Computed values

Crystal & Symmetry & Case & Method & Remark & Enthalpy of formation [eV/atom] & experiment \\
\hline
Zn2Sn3O8 & C2/m & - & MACE-MPA-0 (machine-learned potential) & - & -1.66 & - \\
In2Al2AsSb3 & Pmm2 & - & DFT (r2SCAN) & - & -0.29 & - \\
KLaZr2O6 & P4/mmm & - & DFT-PBE & doubtful & -3.18 & - \\
HfNiSi2 & Pmn2_1 & - & DFT-PBE & doubtful: it includes the strain energy of another functional's geometry & -0.57 & - \\
PbMoCSn & Pmm2 & - & DFT-PBE & - & 0.78 & - \\
Rb3Cl2I & P-6m2 & - & DFT (LDA) & - & -1.95 & - \\
LiNbS3 & R3c & - & DFT-PBEsol & doubtful: it includes the strain energy of another functional's geometry & -0.96 & - \\
Sc4In3N7 & R-3m & ordering with R-3m symmetry, 43% of pairs unlike & WC & - & -1.31 & - \\
AgBF4 & Cmcm & - & DFT (r2SCAN) & - & -2.51 & - \\
Pb2ZrNbO6 & P4/mmm & - & DFT (LDA) & - & -2.56 & - \\
Ni3Fe & Pmmn & - & r²SCAN+rVV10 & doubtful: it includes the strain energy of another functional's geometry & -0.09 & - \\
CuCr2O4 & Fd-3m & - & DFT-PBEsol & - & -1.67 & CuCr2O4 (I41/amd): formation enthalpy = -1293 kJ/mol (298 K) \\
La2Ag3Au3Al4 & Amm2 & - & MACE-MPA-0 (machine-learned potential) & - & -0.52 & - \\
Mn4CrB3O10 & Cm & - & PBE+U & - & -2.40 & - \\
Mo2Al & I4/mmm & - & LAK & doubtful: it includes the strain energy of another functional's geometry & -0.18 & - \\
TiW3Al2C2 & P-3m1 & ordering with P-3m1 symmetry, 0% of pairs unlike & DFT-PBE & doubtful: it includes the strain energy of another functional's geometry & -0.20 & - \\
Fe7Rh4Ni3 & Pm & - & DFT-PBEsol & - & 0.00 & - \\
In2TeS & Fmmm & - & DFT (LDA) & doubtful: it includes the strain energy of another functional's geometry & -0.36 & - \\
Nb6CoZn6 & R-3m & - & DFT-PBE & - & -0.10 & - \\
Cr2RhB2 & Pnnm & - & DFT-PBE & - & -0.36 & - \\
In2Ga2SSe3 & R3m & - & PBE+D3(BJ) & - & -0.51 & - \\
CdVO3 & Cmcm & - & r²SCAN+rVV10 & doubtful: it includes the strain energy of another functional's geometry & -2.11 & - \\
YScAlN3 & Pm & - & DFT (r2SCAN) & - & -1.70 & - \\
Pb3Si3N8 & Pm & - & DFT-PBEsol & doubtful: it includes the strain energy of another functional's geometry & 0.09 & - \\
Ba2LaAg3O6 & P4/mmm & - & SevenNet-l3i5 (machine-learned potential) & - & -1.60 & - \\
PtPd2NiSi4 & Pm & - & DFT-PBEsol & doubtful: it includes the strain energy of another functional's geometry & -0.63 & - \\
HfVW2Si4 & Pmm2 & - & AM05 & doubtful: it includes the strain energy of another functional's geometry & -0.27 & - \\
CoPtAl2 & P4/mmm & - & DFT-PBE & - & -0.74 & - \\
CdCoO2 & Cmmm & - & DFT-PBEsol & doubtful: it includes the strain energy of another functional's geometry & -0.64 & - \\
MnSnSe3 & R3 & spins ferromagnetic & DFT (r2SCAN) & doubtful: it includes the strain energy of another functional's geometry & -0.54 & - \\
InGaSeTe & P-6m2 & - & PBE+D3 & - & -0.43 & - \\
SnSi5C6 & P3m1 & - & SevenNet-l3i5 (machine-learned potential) & - & -0.01 & - \\